| Formula | Space group | Case | Method | Remark | Result |
|---|---|---|---|---|---|
| diamond cubic Si | - | Au at an interstitial site (Auᵢ), charge 0, spin 1/2, about Td symmetry, nucleus: Si with 4 Si at 2.36 Å, 7.08 Å from the atom with the most spin, mean of 4 alike | PBEsol on HSE06 geometries | this charge is never the stable one; probably depends on the cell's size | Voronoi spin population of the atom 0.002 electrons |
| clean Si(001)-2x1, one As in the nearest non-bonded like site of the top layer | - | reaction SiH3CH3(g) → SiH2CH3* + H* (dissociative adsorption) at the two atoms of one dimer (bare Si and bare Si), in-plane supercell area 2.36 nm² | r2SCAN+rVV10 | this method missed its lab check on barriers | activation barrier from the adsorbed state 0.25 eV; E_TS relative to separated reactants -0.28 eV; backward reaction barrier 2.10 eV |
| SiMe4 adsorbed on 4H-SiC(0001), with one OH on each top Si atom | - | coverage 1.02 per nm², intact | RPBE-D3//r2SCAN+rVV10 | not checked against measurements; an idealized termination | adsorption energy (negative if bound) -0.37 eV |
| near-interfacial H_i defect in an a-HfO₂/a-InGa₃Zn₂O₈ stack | - | distance to interface 2 = 1.2 Å, in a-InGa₃Zn₂O₈, CN(O) = 1 at q = +1, CN(Zn) = 2 at q = -1, E_F - E_VBM(a-InGa₃Zn₂O₈) = 0, μ referenced to H₂ molecules | HSE06 | one site in one model; not checked against measurements | formation energy of the +1 charge state -3.25 eV |
| InF₃ (01-12) | - | reaction In(acac)* + F* + Sn(acac)2(g) → In(acac)2* + SnF(acac)(g) at a top In atom (originally bonded to 6 F), 1.17 nm² slab cell | ωB97M-V//r2SCAN+rVV10 | not checked against measurements; a state may be metastable; crowded by its periodic images | reaction energy of ligand uptake -0.16 eV |
| wurtzite-type AlN with zinc substituted on 16.7% and titanium on 16.7% of the cation sites | - | (0001)-oriented film at -2% biaxial strain, single Al₃₂Zn₈Ti₈N₄₈ special quasirandom structure, monodomain | PBEsol | the same calculation in r2SCAN+rVV10 missed its lab check | d33,f (clamped film, out-of-plane) 3.51 pm/V |
| a-SiO₂ with one OH per six Si and one extra Cu atom | - | averaged over the lowest-energy site in each cell | DD-PBE0 on r2SCAN geometries | not checked against measurements; the glass is a bond-switching model | transition level ε(2+/+) measured from the VBM 3.77 eV; transition level ε(+/-) measured from the VBM 7.11 eV |
| orthorhombic IrSi | #62 | complex of one Ir atom on an Si site and one Si vacancy | r2SCAN + transition-state theory with r2SCAN vibrations | this method missed its lab check on diffusion in compounds; the perfect crystal would probably distort at 0 K; a lower path may exist; the crystal distorts easily, so it may depend on the cell | lg D of the migrating defect in the [100] direction (a axis), D in cm² s⁻¹, 300 °C -16.5 |
| gaseous bis(1-dimethylamino-2-propoxo)nickel (Ni(dmap)2) | - | C atom (bonded to 3 H and N; one of 4 alike), isolated, in vacuum | PBEsol ΔSCF on r2SCAN+rVV10 geometries | its lab check passed, but lacked some of these elements | C 1s core-electron binding energy (CEBE) relative to vacuum after calibration to a single measured line 291.01 eV; ΔBE(C 1s) vs. gas-phase CH₄ (reference C bonded to 4 H) 0.17 eV |
| cleavage of the Ge–Ge bond in the Ge cluster model GeF₃-GeH₃ by aqueous HF₂⁻ | - | 3 additional explicit water molecules, 1 M etchant, associative mechanism | ωB97M-V/C-PCM//B3LYP-D4 | this method missed its lab check; B3LYP-D4 and ωB97M-V disagree, so the saddle may be misplaced; ωB97M-V's barriers for Ge and SiGe are far above those from measured etch rates | ΔG‡(25 °C, largest rise from reactants or any earlier minimum) 127.0 kJ/mol; log₁₀(k_TST/s⁻¹) per bond (25 °C, [etchant] = 1 M) -9.5 |
| amorphous In-Ga oxide (In:Ga = 1:2) | - | O atom (bonded to 2 In and 2 Ga; 2.51 Å from the defect) at an O vacancy (charge 0; the missing O was bonded to 1 In and 2 Ga; nearest metals Ga at 1.6 Å, Ga at 1.7 Å, In at 2.2 Å, In at 3.3 Å and Ga at 3.5 Å) | r2SCAN | not checked against measurements; a learned potential made the glass; with the core hole its sign may differ | initial-state O 1s core-level binding energy shift relative to the O average in the defect-free film 0.20 eV; initial-state O 1s core-level shift (CLS) from the same atom's binding energy in the pristine structure 0.18 eV |
| amorphous HfO2 with 6.7 OH per nm² | - | reaction O-H* + Hf(NEtMe)4 → O-Hf(NEtMe)3* + HNEtMe (Hf(NEtMe)4 = tetrakis(ethylmethylamido)hafnium) at a full inhibitor layer of trimethoxy(propyl)silane (bound by Si(nPr)(OMe)3 + H* → SiC5H13O2* + CH4O; 2.5 per nm²), less one molecule per cell,, 1.19 nm² cell | optB88-vdW//r2SCAN+rVV10 | not checked against measurements; one patch of a glass that a learned potential made | E_TS relative to the separated reactants -0.02 eV; shift of the transition-state energy by the inhibitor, inhibited less uninhibited surface, each at its best site 2.15 eV; ΔE_rxn (separated reactants → adsorbed products) -1.13 eV; reaction energy from the separated reactants to the separated products -0.87 eV |
| dissociative electron ionisation of an isolated Y(NH₂)₂ molecule into Y(NH₂)⁺, neutral NH₂ and 2 outgoing electrons | - | - | CCSD(T)//ωB97X-D3(BJ) | not checked against measurements | minimum energy thermochemically required for the reaction at 0 K 9.72 eV |
| adsorbate-free α-Al₂O₃(0001) | - | etch step NF3(g) → F (on 1 Al) + NF2 (on 1 O) (NF3 breaking its N-F bond), 1.37 nm² slab cell | transition-state theory on r2SCAN+rVV10 | not checked against measurements; a lower path may exist | log10 of the pseudo-first-order rate constant in s⁻¹ per free site, from the gas at 1 Torr and 250 °C 4.1; log10 of the pseudo-first-order rate constant in s⁻¹ per free site, from the gas at 1 Torr and 600 °C 3.5; log10 of the rate constant (s⁻¹) from the adsorbed state at 25 °C 7.6; log10 of the rate constant (s⁻¹) from the adsorbed state at 250 °C 10.0; log10 of the rate constant (s⁻¹) from the adsorbed state at 600 °C 11.4 |
| Cu(111) (clean surface) | - | bis(cyclopentadienyl)ruthenium adsorbed on a full inhibitor layer of acetic acid (bound by AcOH → C2H3O2* + ½ H2; 6.7 per nm²), less one molecule per cell,, in-plane cell area 1.48 nm² | r2SCAN+rVV10 | - | closest Ru···H contact, Ru of the molecule to H of an inhibitor 3.10 Å; z-position of the precursor Ru relative to the top heavy atom of the undisturbed layer 2.6 Å; Bader charge of the adsorbate 0.02 e |
| zircon-type O₄SiZr | - | Si vacancy (V_Si), most favourable atomic arrangement for each defect charge | HSE06 | the same atoms are lower as another defect; a doubtful state; the supercell may bias an open shell's anisotropy; not checked against measurements | minimum principal component of the elastic dipole tensor for q = 0 (positive = expansive) -1.8 eV; intermediate principal elastic dipole component, charge 0 (sign convention: positive = expansive) 8.0 eV; largest principal value of the elastic dipole tensor in charge state 0 (positive for lattice expansion) 14.0 eV |
| the reaction CH3CH(CH2)CH3* → CH3C(CH2)CH3* + H* on Al-terminated γ-TiAl(110) | - | - | optB88-vdW//rev-vdW-DF2 | the same calculation in rev-vdW-DF2 missed its lab check | E_a from the adsorbed reactant 0.94 eV |
| an isolated pair of neutral Ar and Sn atoms | - | lowest electronic state found, classical scattering by the repulsive part of the potential, by centre-of-mass energy | scalar-relativistic CCSD(T) | not checked against measurements | transport cross section at 100 eV 4.60 Å²; transport cross section at 300 eV 2.67 Å²; transport cross section at 1000 eV 1.38 Å²; transport cross section at 3000 eV 0.675 Å² |
| methylated amorphous SiO2 (a model of SiOCH), with 2.8 Si-CH3 and 1.4 OH per nm² | - | bis(ethylcyclopentadienyl)ruthenium adsorbed on a full inhibitor layer of benzoic acid (bound by PhCOOH + OH* → C7H5O2* + H2O; 0.7 per nm²), 1.45 nm² cell | optB88-vdW//r2SCAN+rVV10 | not checked against measurements; one patch of a glass that a learned potential made; the slab may have a lower form | molecular adsorption energy (negative if bound) -1.11 eV |
| vapor-phase conversion of TaF₅ to Ta(CH₃CH(CH₃)O)F₄ by protonolysis with CH₃CH(CH₃)OH (byproduct HF) | - | - | transition-state theory with Eckart tunneling on ωB97M-V//ωB97X-D3(BJ) | this method missed its lab check on rates; overstated, as the saddle lies below the reactants | log10 of the reaction efficiency k/k_coll at 100 °C in the high-pressure limit -3.4; log10 of the reaction efficiency k/k_coll at 200 °C in the high-pressure limit -4.0; log10 of the reaction efficiency k/k_coll at 300 °C in the high-pressure limit -4.3; log10 of the reaction efficiency k/k_coll at 400 °C in the high-pressure limit -4.5 |
| reaction Rh(cod)* + O* → Rh* + cyclo[CH(O)CH2CH2CHCHCH2CH2CH]* on Rh(211) | - | cod: 1,5-cyclooctadiene | r2SCAN+rVV10//rev-vdW-DF2 | the same calculation in rev-vdW-DF2 missed its lab check; the saddle has no imaginary mode on a rigid slab; the saddle is only one stage's, and another may be higher; DFT didn't follow the whole path; the slab's lower magnetic state isn't used | E_a relative to separately adsorbed reactants 2.67 eV |
| interfacial P in the Rh(111)/Ti-TiN(111) coincidence interface (Ti-terminated TiN) | - | solute coverage 1 atom per 1.00 nm², 16:13 coincidence cell, 13.9° rotation, TiN strained -0.4% and -0.4% | RPBE | the same calculation in r2SCAN missed its lab check; an idealized interface, with no sites tried inside the TiN; the conductor would break within itself first | change in ideal work of separation per segregant atom, Rice-Wang thermodynamic model, segregant on the Rh fracture surface (negative if embrittling) -1.18 eV |
| BHCl* → BCl* + H* on Mo(110) | - | - | rev-vdW-DF2 | this method missed its lab check | E_a from the adsorbed reactant 0.23 eV |
| MgCl₂ (10-14) | - | reaction Mg* + 2 Cl* + pyridine(g) → Mg vacancy + MgCl2(py)(g) (py = pyridine) at a top Mg atom (originally bonded to 5 Cl), 1.56 nm² slab cell | rev-vdW-DF2//r2SCAN+rVV10 | not checked against measurements | overall energy of reaction per atom etched 1.66 eV |